- Hf2InC MAX phase in P63/mmc: phonons alone in PBEsol, at 300 K electron mean free path λ (300 K) 16.8 nm
- ThLaSi2 in Cmcm, no. 63: phonons alone in PBEsol, at 300 K electron mean free path λ (300 K) 6.8 nm
- InPd3H in Pm-3m, no. 221: phonons alone in PBEsol, at 300 K electron mean free path λ (300 K) 28.4 nm
- CaSiH in R-3m: phonons alone in PBEsol, at 300 K electron mean free path λ (300 K) 8.5 nm
- rock-salt yttrium arsenide: phonons alone in r2SCAN, at 300 K electron mean free path λ (300 K) 30.5 nm
- Zr2Mg2C in P-3m1, no. 164: phonons alone in PBEsol, at 300 K electron mean free path λ (300 K) 8.2 nm
- SrCu in P63/mmc: phonons alone in PBEsol, at 300 K electron mean free path λ (300 K) 17.7 nm
- In2RhLi in Fm-3m, no. 225: phonons alone in PBEsol, at 300 K electron mean free path λ (300 K) 11.5 nm
- GaTi2N MAX phase: phonons alone in PBEsol, at 300 K electron mean free path λ (300 K) 8.7 nm
- SnCd2K2P in P4/nmm, no. 129: phonons alone in PBEsol, at 300 K electron mean free path λ (300 K) 10.8 nm
- InThTe in P4/nmm: phonons alone in PBEsol, at 300 K electron mean free path λ (300 K) 8.8 nm
- Pt2SrBa in Pmma, no. 51: phonons alone in PBEsol, at 300 K electron mean free path λ (300 K) 14.9 nm
- RuMgGe in P4/nmm, no. 129: phonons alone in PBEsol, at 300 K electron mean free path λ (300 K) 12.4 nm
- RuTiP in P-62m, no. 189: phonons alone in PBEsol, at 300 K electron mean free path λ (300 K) 0.9 nm
- Sc3Be8P8 in P-3m1: phonons alone in PBEsol, at 300 K electron mean free path λ (300 K) 10.3 nm
- MgTi4InC2 in P-6m2: phonons alone in PBEsol, at 300 K electron mean free path λ (300 K) 10.3 nm
- B19 AuCd in Pmma: phonons alone in PBEsol, at 300 K electron mean free path λ (300 K) 15.2 nm
- RuSb in Pnma: phonons alone in PBEsol, at 300 K electron mean free path λ (300 K) 2.3 nm
- NiAs-type TiSb in P63/mmc: phonons alone in PBEsol, at 300 K electron mean free path λ (300 K) 3.7 nm
- cubic antiperovskite PbCa3N: phonons alone in PBEsol, at 300 K electron mean free path λ (300 K) 4.2 nm
- InTiNi2 in Fm-3m, no. 225: phonons alone in PBEsol, at 300 K electron mean free path λ (300 K) 2.0 nm
- cubic Laves phase Rh2Ca: phonons alone in PBEsol, at 300 K electron mean free path λ (300 K) 2.1 nm
- L12 Ru3Nb: phonons alone in PBEsol, at 300 K electron mean free path λ (300 K) 5.1 nm
- ThSbTe in P4/nmm, no. 129: phonons alone in PBEsol, at 300 K electron mean free path λ (300 K) 8.9 nm
- Ni2ScSi2 in I4/mmm, no. 139: phonons alone in PBEsol, at 300 K electron mean free path λ (300 K) 6.7 nm
- molybdenum diarsenide (MoAs2) in C2/m, no. 12: phonons alone in PBEsol, at 300 K electron mean free path λ (300 K) 5.0 nm
- CeOsPN in P4/nmm: phonons alone in PBEsol, at 300 K electron mean free path λ (300 K) 9.1 nm
- InPt2Y in P63/mmc, no. 194: phonons alone in PBEsol, at 300 K electron mean free path λ (300 K) 7.1 nm
- Cu2Sr2K in P-6m2, no. 187: phonons alone in PBEsol, at 300 K electron mean free path λ (300 K) 23.7 nm
- Ti5Sn3S in P63/mcm: phonons alone in r2SCAN, at 300 K electron mean free path λ (300 K) 3.7 nm
- CdTi2MgC in P3m1, no. 156: phonons alone in PBEsol, at 300 K electron mean free path λ (300 K) 10.5 nm
- Heusler ScPd2Al in Fm-3m: phonons alone in PBEsol, at 300 K electron mean free path λ (300 K) 5.3 nm